DFT results

With DFT (PBEsol), we obtain for Pt3Ni5 [P4/mmm, No. 123] a net spin moment of 0.52 μB per atom.

Calculations on the (11-20) surface plane of RbGeVCl6 [P312, No. 149] (6.5 Å slab) with hybrid DFT (HSE06) yield a net spin moment of 0.22 μB per atom.

Calculations on the (001) surface plane of ScFe4P2 [P4_2/mnm, No. 136] (8.8 Å slab) with hybrid DFT (HSE06) yield a net spin moment of 1.54 μB per atom.

Calculations on Ba3FeSb2O6 [P-3m1, No. 164] with DFT (r2SCAN) (remark: not the ground state) yield a net spin moment of 0.34 μB per atom.

Calculations on UV2O6 [P-31m, No. 162] with DFT (r2SCAN) yield a net spin moment of 0.44 μB per atom.

With hybrid DFT (HSE06), we obtain for U2Ni2In [P4/mbm, No. 127] a net spin moment of 0.87 μB per atom.

With DFT (PBEsol), we obtain for the (110) surface plane of RhNi4Cu4 [I4/mmm, No. 139] (10.7 Å slab) a net spin moment of 0.20 μB per atom.

Calculations on Pd2Mn3Ni2 [Fmm2, No. 42] with DFT (PBEsol) (remark: doubtful) yield a net spin moment of 0.68 μB per atom.

With DFT (PBEsol), we obtain for a film, in (100) orientation, of TiCo2Al2 (ca. 11 Å thick, outermost aluminum exchanged for ruthenium) a net spin moment of 0.24 μB per atom.

Calculations on Li2RuSnO6 [Pnn2, No. 34] with DFT (PBEsol) yield a net spin moment of 0.19 μB per atom.

With DFT (PBEsol), we obtain for a (110) film of MnFe2PdNi2 (about 7 Å thick (on the ordered crystal's own axes), with V for the outermost Mn) (remark: doubtful) a net spin moment of 1.21 μB per atom.

Calculations on the (111) surface of Fe2Rh6B [Fm-3m] (8.9 Å film) with DFT (r2SCAN) yield a net spin moment of 0.94 μB per atom.